DFT results

CdPbF$_{6}$ [R$\bar{3}$, No. 148] (under an applied pressure of 6 GPa) was studied in HSE, where its V/N equals 13.8 Å3/atom.